First-principles data

crystal  space group  theory  result
MgHf<sub>3</sub>Zr<sub>2</sub>N<sub>6</sub>  C2/m  r2SCAN  colour CIELAB (L*) 88; colour CIELAB (a*) -9; colour CIELAB (b*) 33; colour CIELAB (C*) 35
La2ZnGa  P4/mmm  r2SCAN  colour CIELAB (L*) 83; colour CIELAB (a*) -2; colour CIELAB (b*) 1; colour CIELAB (C*) 2
Mg<sub>5</sub>Pd<sub>4</sub>Au  P4/mmm  r2SCAN  permittivity at 633 nm (ε1) -11; permittivity at 633 nm (ε2) 7.1
Mo<sub>2</sub>Te<sub>3</sub>Se  Pm  r²SCAN+rVV10  absorption of a small sphere in water (400 to 700 nm) 6.4 μm²/μm³; absorption of a small sphere in water (700 to 1350 nm) 3.6 μm²/μm³